Computed values

GGA-PBEsol predicts that the point defect P(C) in cubic CTi2 (25% P substitution) has a D(E) averaged from about 0.4 eV below to about 0.4 eV above E_F of 0.755 states/eV per atom.

BEEF-vdW gives Sc substituting for Y in BaY2S3 (P-3m1) (1 in 8) a D(E) averaged from about 0.4 eV below to about 0.4 eV above E_F of 0.414 states/eV per atom.

GGA-PBEsol gives Mg3Ir2RhIn3 (P-62m) a D(E) averaged from about 0.4 eV below to about 0.4 eV above E_F of 0.412 states/eV per atom.

r2SCAN+SOC gives the point defect N(i)^{×} in N2WZr (P-6m2, hexagonal) (32 atoms per supercell) a D(E) averaged from about 0.4 eV below to about 0.4 eV above E_F of 0.344 states/eV per atom.